Calculated properties

According to r²SCAN+rVV10, wurtzite GaN with Zn on 25% of the cation sites and Ge on 25% of the cation sites (stress-free, one quasi-random Ga24Zn12Ge12N48 cell, single domain) (remark: not checked against measurements) has a 33 component of the piezoelectric stress tensor e of 0.70 C m⁻², a 31 component of the piezoelectric stress tensor e of -0.39 C m⁻², a 15 component of the piezoelectric stress tensor e of -0.29 C m⁻² and an e31,f of -0.57 C m⁻². At the DFT-LDA level, the polar Pca2₁ phase of Hf0.5Zr0.5O2 with 6.25 cat.% Ca and 12.5 cat.% Ta (fully relaxed, one Hf13Zr13Ta4Ca2O64 special quasirandom structure (SQS), single-domain, x_1 along the long axis and x_3 along P, with P referenced to fluorite) (remark: not checked against measurements) shows a 33 component of the piezoelectric stress tensor e of -1.76 C m⁻², a 31 component of the piezoelectric stress tensor e of -1.32 C m⁻², a 32 component of the piezoelectric stress tensor e of -1.53 C m⁻², a 15 component of the piezoelectric stress tensor e of -0.10 C m⁻² and a 24 component of the piezoelectric stress tensor e of 0.83 C m⁻².